Q: What does transition-state theory on ωB97M-V//PBE0-D3(BJ) with Lindemann falloff give for the gas-phase reaction Zr(CH3O)(MeCp)2(CH3) → Zr(HCHO)(MeCp)2 + CH4 (remark: this method missed its lab check on main-group rates)?
A: The log10 of the rate coefficient in s⁻¹ at 300 °C with N2 as bath gas at 100 Pa is -1.5.

Q: What does r²SCAN+rVV10 give for a surface Ti atom (bonded to 5 N, and to Cl of the adsorbate; 0.1 Å above the adsorbate-free surface's top heavy atom) beside the adsorbed product of the step HfCl4 → HfCl3* + Cl* on bare TiN (100) substrate (0.86 nm⁻² coverage) (remark: the program warned about the relaxation's electronic state; the product may have lower forms)?
A: The shortest Ti-N bond distance is 2.06 angstrom, the Ti-N bond length (max) is 2.20 angstrom and the length of the Ti-Cl bond to the adsorbed species is 2.35 angstrom.

Task: estimate the transition-state theory on ωB97M(2)//PBE0-D3(BJ) result for the gas-phase reaction InMe2(NHiPr) → InHMe2 + HN=CMe2 (remark: not checked against measurements).
Answer: decadic logarithm of k∞ in s⁻¹ at a temperature of 200 °C -1.0, decadic logarithm of k∞ in s⁻¹ at a temperature of 300 °C 1.5 and decadic logarithm of k∞ in s⁻¹ at a temperature of 400 °C 3.3

Q: What does PBEsol ΔSCF on HSE06 geometries give for a Si atom (bonded to 3 O at 1.64 to 1.65 Å and 1 Si at 2.41 Å; 1.4 Å from the defect's centre; 0.8 Å into the amorphous SiO2 from the interface) at an O vacancy (charge 0; 2.1 Å into the amorphous SiO2 from the interface) in a stack of layer of (100)-oriented o-Hf0.5Zr0.5O2 with an amorphous SiO2 underlayer (remark: atoms' shifts narrowly missed their lab check; one small model of the interface; the alloy is an ordered stand-in; the frozen core made Si's shifts 12% too large in test molecules)?
A: The ΔEB(Si 2p) referenced to the average line position inside the a-SiO2 layer without the defect is -1.10 eV, the ΔE_init(Si 2p) relative to the mean binding energy inside defect-free a-SiO2 is -0.20 eV and the Si 2p final-state shift, referenced to the mean peak position in the interior of the pristine amorphous SiO2 is -0.90 eV.